Calculated properties

With mBEEF, we obtain for MgBe2ZnS4 (space group P-42m) a ΔE_f of -1.2 eV per atom. Calculations on rhombohedral NbGaCl6 (space group R-3) with r2SCAN meta-GGA yield a ΔE_f of -1.3 eV per atom. Calculations on triclinic CsGeSe3 (space group P-1) with rSCAN (remark: doubtful: it includes the strain energy of another functional's geometry) yield a ΔE_f of -0.7 eV per atom. Calculations on orthorhombic CaMgAgAuZn (space group C2221) with PET-OMAD-S (machine-learned potential) yield a ΔE_f of -0.4 eV per atom.